First-principles data

We ran DFT-r2SCAN on a neutral indium-site vacancy (site 2 of 5) in In5AlAs3Sb3 in Pm, no. 6 (cell size N_atoms = 24) and found that its mean outward shift of the defect site's first shell of neighbours is -0.295 Å and its largest shift of a host atom is 0.500 Å.

We ran DFT-r2SCAN on a neutral bismuth-site vacancy in La3Sn4Bi in I4/mcm, no. 140 (cell size N_atoms = 32) and found that its mean outward shift of the defect site's first shell of neighbours is -0.028 Å and its largest shift of a host atom is 0.079 Å.

We ran HISS on the (0 1 0) facet of Sc6NiZn5 in Cmmm, no. 65 (t_film = 6.9 Å) (remark: doubtful: it includes the strain energy of another functional's geometry) and found that its surface energy is 1.57 J/m2.

When Cs2BaCdHgS4 in Cm, no. 8 is calculated with DFT-r2SCAN, the shear modulus (Hill average) is 12.68 GPa, the Young's modulus (Hill average) is 32.09 GPa, the energy of mixing from Cs2BaCd2S4 and Cs2BaHg2S4 in the C2/m structure is -0.805 meV/atom, the Poisson's ratio (Hill average) is 0.266, the longitudinal speed of sound in a polycrystal is 2.880 km/s and the transverse speed of sound in a polycrystal is 1.627 km/s.

When a neutral arsenic-on-antimony antisite (site 4 of 4) in In5GaAs2Sb4 in P1, no. 1 (cell size N_atoms = 36) is calculated with DFT-r2SCAN, the mean outward shift of the defect site's first shell of neighbours is -0.135 Å and the largest shift of a host atom is 0.137 Å.

We ran vdW-DF3-opt1 on zirconium replacing yttrium in YRhPtSi2 in Cmme, no. 67 (sublattice concentration 1/6) and found that its density of states within about 0.4 eV of the Fermi level is 0.391 states/eV per atom.

When Lu substituting for In in chalcopyrite CuInS2 in I-42d (1 in 8) is calculated with r2SCAN+D4+SOC (remark: doubtful: it includes the strain energy of another functional's geometry), the substitution energy is -2.82 eV.

We ran DFT-HSE06 on a neutral palladium-on-phosphorus antisite in BaPd4BiP2 in P4/mmm, no. 123 (32-atom host supercell, chemical potentials taken from the elemental phases) (remark: doubtful: it includes the strain energy of another functional's geometry) and found that its formation energy is 0.57 eV.